Simulation summary

| formula | symmetry | system | theory | remark | result |
|---|---|---|---|---|---|
| SrMn2Co2Ga2Ge2 | P4mm | - | r²SCAN | - | bulk modulus B0 72 GPa |
| CuNi2O4 | C2/c | - | r2SCAN+U | not an altermagnet | current spin polarization along the optimal direction 0.00 %; largest altermagnetic band splitting 0.00 eV; average altermagnetic spin splitting 0.000 eV |
| HfV4O6 | C2/m | - | PBEsol+DMFT at 600 K | - | DMFT magnetic-ion character of the band-edge states (lesser of the two edge values, 0 if there is no gap or a broad band defines it) 70 % |
| CrSeI | Pmmn | start: HSE06 | G0W0 from HSE06 | - | HSE06+G0W0 band gap 1.58 eV; minimum spin-conserving direct band gap (HSE06+G0W0) 1.74 eV; spin splitting of the conduction band edge (HSE06+G0W0) 1.32 eV; exchange splitting of the valence band maximum from G0W0 on top of HSE06 0.12 eV |